- orthorhombic Al<sub>2</sub>WO<sub>5</sub> (space group Pnnm): r2SCAN mean atomic volume 11.9 Å3/atom
- rhombohedral Mn<sub>4</sub>Co (space group R-3m): r2SCAN mean atomic volume 13.3 Å3/atom